Calculated properties

Mn4GeSe2 (I4/mmm) by r2SCAN → mass per unit volume 4.92 g cm⁻³, decomposition energy (negative if stable) 46 meV atom⁻¹, E_coh per atom 3.69 eV/atom
PdTl4Pb3 (I4/m) by r2SCAN → volume 28.7 Å³ per atom
Co17Y2 (R-3m) by r2SCAN → formation enthalpy -0.07 eV/atom
NbRhO4 (Imma) by r2SCAN → high-frequency dielectric constant ε_∞ (r2SCAN) 8.99
EuLaO2I2 (Pmma), U: 5, valence: 3 by r2SCAN+U, with Eu³⁺ and U = 5 eV → r2SCAN+U energy of the highest occupied 4f state -5.0 eV, r2SCAN+U energy of the lowest unoccupied 4f state 0.8 eV
Ti5W3B4N4 (Amm2) by r2SCAN → bulk modulus K 303 GPa
BaZnB2O5 (C2) by PBE → net spin moment 0.00 μ_B/atom
GeH2Br2 (P21) by rev-vdW-DF2 → formation enthalpy -0.26 eV/atom
Pt8GdSrB2 (P6/mmm) by r2SCAN → bulk modulus K 190 GPa
SnCa5 (I4/mcm) by PBE → volume 37.8 Å³ per atom
Cs2NaInH6 (R-3m) by r2SCAN → calculated energy gap 2.08 eV
SrCuCoF7 (C2/c) by r2SCAN → maximum altermagnetic spin splitting 0.31 eV, average AM spin splitting 0.073 eV, stabilization energy of the best altermagnetic state over the best non-altermagnetic state 19.9 meV per magnetic atom
ordered Ba0.5Sr0.5I2 (P-6) by r2SCAN+rVV10 → mass per unit volume 5.17 g cm⁻³, decomposition energy (negative if stable) 8 meV atom⁻¹, E_coh per atom 3.68 eV/atom
AgAu (R-3m) by r2SCAN → calculated energy gap 0.00 eV
SeOBr2 (P-1) by PBE+D3 → net spin moment 0.00 μ_B/atom
AgReO4 (I-42m) by HSE06 → calculated energy gap 3.25 eV